Computed values

Formula & Symmetry & Case & Theory & Remark & Result \\
\hline
rhombohedral Cs$_{2}$FCl & R-3m, #166 & neutral point defect V$_\text{F}$, -1.2% biaxial strain in the (0001) plane of the ordered structure, 28-atom supercell & r2SCAN+D4 & doubtful & total spin moment per cell 0.000 μ_B; largest local spin magnetic moment μ$_{spin}$ 0.000 μ_B \\
rhombohedral ScInGa$_{2}$O$_{6}$ & R3, #146 & point defect Cd$_\text{In}$, 1 out of 4 & DFT (r2SCAN) & - & total spin moment per cell 1 μ_B; largest local spin magnetic moment μ$_{spin}$ 0.110 μ_B \\
hexagonal CsLiSO$_{4}$ & P6$_{3}$, #173 & point defect Ba$_\text{Cs}$, 1 out of 4 & rSCAN & - & total spin moment per cell 1 μ_B; largest local spin magnetic moment μ$_{spin}$ 0.112 μ_B \\
monoclinic LiYO$_{2}$ & - & neutral point defect Li$_\text{Y}$, 32-site supercell & DFT (PBE) & - & total spin moment per cell 1.999 μ_B; largest local spin magnetic moment μ$_{spin}$ 0.293 μ_B \\
tetragonal YTiSi & P4/nmm, #129 & neutral point defect V$_\text{Si}$, 24-site supercell & DFT (PBE) & doubtful & total spin moment per cell 0.593 μ_B \\
calcite-type CoCO$_{3}$ & - & point defect B$_\text{C}$, x_B = 25% & DFT (r2SCAN) & not the ground state & total spin moment per cell 13 μ_B; largest local spin magnetic moment μ$_{spin}$ 2.906 μ_B \\
theta-Al2O3 & C2/m & Zr substituting for Al (4-fold site), 1 in 12 & DFT (PBE) & - & total spin moment per cell 1 μ_B \\
rhombohedral ordered AlP$_{0.4}$As$_{0.6}$ & R3m, #160 & point defect Pb$_\text{Al}$ (site 3 of 5), 1 out of 15 & DFT (PBEsol) & doubtful: it relaxed to a cell whose proportions differ from the given one's by over 8% & total spin moment per cell 0.214 μ_B; largest local spin magnetic moment μ$_{spin}$ 0.027 μ_B \\
trigonal In$_{3}$Ga$_{2}$AlP$_{6}$ & P3m1, #156 & neutral point defect V$_\text{Ga}$ (site 1 of 2), 36-site supercell & DFT (PBE) & doubtful: the moment doesn't fit the electron count, so bands are partly filled on this k-mesh & total spin moment per cell 1.225 μ_B; largest local spin magnetic moment μ$_{spin}$ 0.189 μ_B \\
cubic Ge$_{3}$N$_{4}$ & I-43d, #220 & point defect C$_\text{N}$, x_C = 3.12% & vdW-DF-C09 & - & total spin moment per cell 1 μ_B; largest local spin magnetic moment μ$_{spin}$ 0.634 μ_B \\
monoclinic ordered MgGe$_{0.5}$Si$_{0.5}$N$_{2}$ & P2$_{1}$, #4 & point defect Bi$_\text{Mg}$ (site 1 of 2), 1 out of 8 & DFT-LDA & - & total spin moment per cell 1 μ_B; largest local spin magnetic moment μ$_{spin}$ 0.744 μ_B \\
β-Si$_{3}$N$_{4}$ & - & point defect C$_\text{N}$ (site 2 of 2), 1 out of 16 & DFT (PBE) & - & total spin moment per cell 0.999 μ_B; largest local spin magnetic moment μ$_{spin}$ 0.359 μ_B \\
hexagonal ordered GaSe$_{0.5}$S$_{0.5}$ & P6$_{3}$mc, #186 & point defect P$_\text{S}$, biaxial ε$_{∥}$ = -1.5% on (0001), doping level 1/8 & SCAN & doubtful: the moment doesn't fit the electron count, so bands are partly filled on this k-mesh & total spin moment per cell 0.562 μ_B; largest local spin magnetic moment μ$_{spin}$ 0.068 μ_B \\
SrHfO3 & Pnma & neutral Sr vacancy, 40-atom cell & DFT (PBEsol) & - & total spin moment per cell 2 μ_B; largest local spin magnetic moment μ$_{spin}$ 0.155 μ_B \\
tetragonal ordered Mg$_{0.25}$Zn$_{0.75}$O & I-42m, #121 & point defect Ni$_\text{Zn}$ (site 1 of 2), 1 out of 12 & vdW-DF & - & total spin moment per cell 2.063 μ_B; largest local spin magnetic moment μ$_{spin}$ 1.570 μ_B \\
hexagonal Na$_{3}$Bi & P6$_{3}$/mmc, #194 & neutral point defect V$_\text{Na}$ (9-fold site), 24-site supercell & HSEsol & doubtful & total spin moment per cell 0.000 μ_B; largest local spin magnetic moment μ$_{spin}$ 0.000 μ_B \\